crystal & space group & case & theory & result \\
\hline
tetragonal LiFeO$_{2}$ & No. 141 & temperature: 300 & Boltzmann equation in PET-OMat, on a structure that the potential relaxed and DFT didn't & mean width of the phonons, as a share of their frequency, at 300 K by the Boltzmann equation in a learned potential 8.56 % \\
wolframite-type ScTaO$_{4}$ & No. 13 & - & r²SCAN & density 6.89 g/cm³; energy above competing phases -71 meV/atom; cohesive energy 7.37 eV/atom \\
orthorhombic Sc$_{5}$Os$_{2}$In$_{4}$ & No. 55 & - & r2SCAN+rVV10 & shear modulus 50 GPa; Young's modulus 128 GPa \\
orthorhombic LaRu$_{2}$RhB$_{2}$ & No. 66 & - & r²SCAN & bulk modulus 219 GPa \\